crystal, space group, case, theory, remark, result
H interstitial near the GeO2–Ge(111) interface, -, "2.9 Å from interface 1 into the Ge, 1×Ge bonds at Q = +1, 1×Ge bonds at Q = -1, E_F at Ge valence-band top, chemical potential from the isolated H2 molecule", r2SCAN meta-GGA, one site in one model; its depth differs with its charge; not checked against measurements, formation energy (charge +1) 0.98 eV
"first transition state in water of acid In-P bond hydrolysis in InCl2(H2O)-PH2, cluster model of InP, with H3O⁺", -, "3 further explicit waters, etchant at 1 mol/L, hydrolysis; at this point: 2 H transfers", B3LYP-D4/C-PCM, -, In-P distance (bond to the leaving group) 2.528 Å; magnitude of the imaginary frequency 1113 cm-1
amorphous indium zinc oxide with an atomic In:Zn ratio of 2:1, -, "O atom (bonded to 1 In and 2 Zn; 3.73 Å from the defect) at an O vacancy holding one H (charge +1; as H on metal; the missing O was bonded to 4 In; nearest metals In at 2.1 Å, In at 2.2 Å, In at 2.4 Å, In at 2.8 Å and Zn at 3.7 Å)", LAK on r2SCAN geometries, such values missed their lab check; a learned potential made the glass; the structure isn't a minimum in HSE06, quadrupole coupling C_Q of ¹⁷O 4.11 MHz
hydroxylated wurtzite ZnO(0001) with a bridging OH density of 5.6 × 10¹⁴ cm⁻², -, "surface O atom (bonded to 3 Zn, and to In of the adsorbate; 0.1 Å below the adsorbate-free surface's top heavy atom) beside the adsorbed product of the step O-H* + In(acac)3 → O-In(acac)2* + Hacac, surface coverage 0.92 nm⁻²", r2SCAN+rVV10, the slab has an unscreened polarization field; the product may have lower forms, shortest bond length O-Zn 2.03 Å; longest bond length O-Zn 2.16 Å; bond length O-In (to the adsorbate) 2.05 Å
otherwise bare InP(110), -, "reaction Al(CH3)2* → AlCH3* + CH3* (decomposition of an adsorbed fragment; the group's CH3 moves to a surface In atom that is bonded to its site, and its Al atom bonds to a surface P atom that is two bonds from its site) at two bonded surface atoms (In-CH3 and P-Al(CH3)2), 1.47 nm² supercell", r2SCAN+rVV10, the surface rearranged as it relaxed, Bader charge of the reacting P atom at the transition state -1.34 e; Bader charge of the reacting In atom at the transition state 0.96 e; Bader charge of the reacting Al atom at the transition state 2.24 e; Bader charge of the reacting C atom at the transition state -0.44 e
"HCl-dosed β-Si3N4(10-10) with 4.5 nm⁻² NH2 and 4.5 nm⁻² NH, at HCl coverage 1.5 nm⁻²", -, "removal of one surface atom as NH3(g), 1.32 nm² supercell", rev-vdW-DF2//r2SCAN+rVV10, not checked against measurements; an upper bound, "removal energy (at the easiest site found, with any ligands taken from the surface) 0.86 eV"
amorphous In-Ga oxide (In:Ga = 2:1), -, "O atom (neighbours Ga at 1.82 Å (which has 4 O), In at 2.15 Å (6 O), In at 2.16 Å (6 O), In at 2.56 Å (6 O)), defect-free, quenched sample 5, 1 eV broadening, energy scale calibrated to ZnO's measured peak", r2SCAN with half a core hole, such values missed their lab check; a learned potential made the glass, onset of the O K-edge absorption (where the cross-section reaches 0.25 Mb) 531.96 eV; centroid of the O K-edge absorption (over 528 to 548 eV) 539.08 eV; peak energy of the O K-edge absorption (1st of 3 peaks) 533.7 eV; peak energy of the O K-edge absorption (2nd of 3 peaks) 536.0 eV; peak energy of the O K-edge absorption (3rd of 3 peaks) 539.7 eV
perovskite BaTiO3/CaTiO3 (111) superlattice, -, "cation planes per layer: 3 and 1 alternating, stress: 0, space group: P1, axes: pseudocubic, a ≤ b ≤ c", r2SCAN+rVV10, not checked against measurements, mean polar displacement of Ti along a 0.013 Å; mean polar displacement of Ti along b 0.040 Å; mean polar displacement of Ti along c 0.186 Å
gallium vacancy near the interface of Al2O3 with the As-terminated (001) surface of In0.5Ga0.5As, -, "interface 2 (lower, As-terminated In0.5Ga0.5As (001) vs Al2O3), 2.4 Å into In0.5Ga0.5As, site with 4 As bonds", HISS, one site in one model; the defect moves or rebonds away from this site; not converged with the cell's size; the same calculation in HSE06 missed its lab check, effective correlation energy U (charge +2) -1.19 eV; effective correlation energy U (charge +1) 1.76 eV; effective correlation energy U (charge 0) -0.55 eV; effective correlation energy U (charge -1) 0.73 eV; effective correlation energy U (charge -2) -0.50 eV
amorphous Al2O3 film on amorphous InGaZnO4, -, added F atom (bonded to 2 Al at 1.89 to 1.90 Å and 1 In at 2.40 Å; 0.7 Å into the amorphous Al2O3 from the interface) at an O vacancy with added 2 F (charge 0; 0.5 Å into the amorphous Al2O3 from the interface) in a stack, HSE06 ΔSCF, atoms' shifts narrowly missed their lab check; one small model of the interface; includes a wider rearrangement of the stack; atoms move off their sites, "core-level F 1s binding energy (on a scale that puts the mean O 1s line of the amorphous Al2O3 at 531 eV, calibrated to one measured line of each element) 686.13 eV"
amorphous phase of In-Ga-Zn-O with 4:1:1 cation stoichiometry, -, "O atom (bonded to 2 In and 1 Ga; to 3 In without the defect; 3.83 Å from the defect) at interstitial H (charge +1; as a hydroxyl; nearest metals Ga at 2.6 Å, In at 2.6 Å, In at 2.8 Å, In at 3.0 Å and In at 3.3 Å)", LAK on r2SCAN geometries, such values missed their lab check; a learned potential made the glass; the structure isn't a minimum in HSE06; includes a lasting rearrangement of the glass, quadrupole coupling C_Q of ¹⁷O 4.55 MHz
wurtzite GaN, P63mc, "Mn on Ga's site next to a vacancy of N, charge +2, spin 3/2, about Cs symmetry, nucleus: N with 1 Mn at 1.91 Å and 3 Ga at 1.98 to 1.99 Å, 1.91 Å from the atom with the most spin", DD-PBE0 on HSE06 geometries, may be spin-contaminated, isotropic ¹⁴N hyperfine coupling a -4.54 MHz; axial ¹⁴N hyperfine coupling b (A∥ = a + 2b) -2.12 MHz; quadrupole coupling eQVzz/h of ¹⁴N 1.01 MHz; net spin on the atom (in its Voronoi cell) -0.064 electrons
polar orthorhombic (Pca21) Hf0.5Zr0.5O2 with Na on 6.25% of the cation sites and compensating vacancies on 4.69% of the O sites, -, "stress-free, one quasi-random Hf15Zr15Na2O61 cell, single domain, axis 1 the long one and 3 along the polarization as counted from fluorite", r2SCAN meta-GGA, not checked against measurements, "piezoelectric constant d33 -0.5 pm/V; piezoelectric constant d31 6.5 pm/V; piezoelectric constant d32 -6.7 pm/V; piezoelectric constant d15 5.0 pm/V; piezoelectric constant d24 12.6 pm/V; piezoelectric constant d33,f of a clamped film (along c) -1.07 pm/V"
chlorine-passivated Si(100)-2×1 surface with one chlorine atom on each dimer atom, -, "etch step (*Si)2(*SiCl)CCl + Cl2(g) → (*Si)2CCl2 + *SiCl2 (Cl2 breaking the C-Si dimer bond; C in place of the reacting Si atom), cell area 1.18 nm²", r2SCAN+rVV10, -, zero-point correction to the adsorption energy before reaction 0.02 eV; zero-point correction to the reaction energy (from the separated reactants to the product) 0.06 eV
zinc-blende GaAs, F-43m, "Rh on Ga's site, in its lowest form at each charge", HSE06 hybrid DFT, -, "relaxation volume (charge +1, Fermi level at the valence band top) -2.9 Å³; relaxation volume (charge +1, Fermi level at the conduction band bottom) 15.8 Å³; slope of the formation energy with tensile biaxial strain in the (001) plane (charge +1, Fermi level at the valence band top, minimum over orientations) -19 meV/%; slope of the formation energy with tensile biaxial strain in the (001) plane (charge +1, Fermi level at the valence band top, maximum over orientations) 32 meV/%; slope of the formation energy with tensile strain under uniaxial stress along [110] (charge +1, Fermi level at the valence band top, minimum over orientations) -45 meV/%; slope of the formation energy with tensile strain under uniaxial stress along [110] (charge +1, Fermi level at the valence band top, maximum over orientations) 26 meV/%"
CHOH adsorbed on Mo(110) with a precoverage of 2.9 (CH3)3CN nm⁻², -, supercell area of 1.75 nm², RPBE//rev-vdW-DF2, the same calculation in rev-vdW-DF2 missed its lab check on clean surfaces; an adsorbed state may be short-lived; the clean surface's cell may differ in width, change in adsorption energy from the clean surface (positive if weaker) 0.45 eV
osmium monosilicide, "Pm-3m, cubic", "suspended 0.94 nm diameter [111]-oriented nanowire, 28-atom Os14Si14 repeat unit", r2SCAN meta-GGA, not checked against measurements, excess energy over the bulk crystal (0 K) 0.797 eV/atom; excess energy per nominal surface area (0 K) 2.37 J/m²
amorphous gallium zinc oxide with an atomic Ga:Zn ratio of 1:2, -, "O atom (bonded to 2 Ga and 2 Zn; 3.26 Å from the defect) at interstitial H (charge -1; as a hydroxyl; nearest metals Ga at 2.4 Å, Ga at 2.6 Å, Zn at 2.6 Å, Zn at 2.8 Å and Zn at 3.0 Å)", r2SCAN meta-GGA, "such values missed their lab check; a learned potential made the glass; metals trap two of the electrons, and in HSE06 such forms are almost never as stable as charge +1; the sign means little, as η is near 1", quadrupole coupling C_Q of ¹⁷O -1.44 MHz; field-gradient asymmetry η 0.97
monoclinic (P21/c) HfO2 with La on 3.12% and Y on 3.12% of cation sites and compensating vacancies on 1.56% of O sites, -, "stress-free, Hf30LaYO63 SQS supercell, one configuration", r2SCAN+rVV10, -, mean Bader charge of La 2.13 e; mean Bader charge of Hf 2.72 e; mean Bader charge of Y 2.24 e; mean Bader charge of O -1.36 e
beta-gallium sesquioxide, -, "vacancy–Li defect pair (V(O)–Li(Ga)), CN(Ga site) = 6 O at 2.00 Å on average, CN(O site) = 3 Ga at 1.87 Å on average, total moment 1 μ_B in the -1 charge state and 0 μ_B in the -2 charge state, using the metastable structure of the -1 charge state", DD-r2SCAN + one-dimensional multiphonon theory with HSE06 coupling, "one charge is never the lowest (negative U); the host also self-traps holes; other routes probably dominate; such values missed their lab check badly, and real capture can be far faster", direct multiphonon capture cross-section at 300 K (hole capture at charge -2) 1.8e-22 cm²
clean Ru(0001) single-crystal surface, -, "ordered monolayer of the amine C10H6F17N (R-NH2 → RNH2*, R = 1H,1H,2H,2H-perfluorodecyl), 2-molecule cell, 3.17 molecules/nm²", rev-vdW-DF2, -, number of gauche bonds in the tails 0 per cell; mean number of bonds to the surface 1 per molecule; mean bond length from the molecule's N to the surface's Ru 2.23 Å
shorted ferroelectric capacitor with P4mm PbTiO3(001) meeting the terminal Ru plane of RuAl(001) at both interfaces, -, "film of 16 cation layers, bottom termination TiO2, top termination PbO, CsCl-structure RuAl electrodes matched to the film lattice, ideal abrupt interfaces, single-domain, P directed away from the bottom interface", r2SCAN+rVV10, not checked against measurements; the electrode is strained by up to 8.0%, out-of-plane polarization in the film's middle as a share of the bulk's 98 %
bare Ir(111), -, "band of the bend of IrH bonded to 9 Ir and Si (mixed with the Si-Cl stretch of Cl bonded to Ir and Si; the lower in wavenumber of 2 such; one mode per cell) at the reacting site before the step SiH2Cl* → SiH2* + Cl* (earlier: SiH2Cl2 dissociates at its bond to Cl), 1.0 nm² cell", rev-vdW-DF2, "such values missed their lab check in r2SCAN+rVV10; one H had left the Si atom beforehand, which the equation doesn't show", harmonic wavenumber 343 cm-1
Sn-O bond breaking by H3PO4(aq) in SnO modeled as a Sn(OH)-OSnOH cluster, -, "3 extra explicit H2O, [etchant] = 1 M, incoming ligand coordinates to the metal first", ωB97M-V/C-PCM//B3LYP-D4, "this method missed its lab check; includes the metal's uptake of water; the metal may hold too few waters; forms with a further bridge, which can be much lower, were left out", "Gibbs energy of the reactant complex relative to the separated reactants (25 °C) -99.0 kJ/mol; Gibbs energy of the first transition state relative to the separated reactants (Sn-O forms, 25 °C) -103.3 kJ/mol; Gibbs energy of the intermediate relative to the separated reactants (with the bond whole and a new group other than water on the metal, 25 °C) -122.8 kJ/mol; Gibbs energy of the product complex relative to the separated reactants (25 °C) -115.2 kJ/mol"